Simulation summary

According to r2SCAN, Cr diffusing by the vacancy mechanism in Ti₅Si₃ (pentatitanium trisilicide) [P6₃/mcm] (on the Ti sublattice, in a pair with one Ti vacancy) has a μ(Cr) at the transition state of 3.23 μB, a V_rel (saddle point) of 2.2 Å3, a closest Cr-Si contact in the saddle-point configuration of 2.31 Å and a closest Cr-Ti contact in the saddle-point configuration of 2.61 Å.

At the PBEsol on r2SCAN geometries level, Cr diffusing by the vacancy mechanism in NbSi₂ (niobium disilicide) [P6₂22] (on the Nb sublattice, in a pair with one Nb vacancy) shows a μ(Cr) at the transition state of 0 μB.

According to RPBE on r2SCAN geometries, Cr migration by the vacancy mechanism in HfB2 [P6/mmm] (on Hf's site, paired with a vacancy of Hf) has a magnetic moment of Cr in the lowest-energy state of 1.67 μB.

At the RPBE on r2SCAN geometries level, Cr diffusing by the vacancy mechanism in ZrC (zirconium monocarbide) [Fm3̄m] (on the Zr sublattice, in a pair with one Zr vacancy) shows a μ(Cr) at the transition state of 1.33 μB.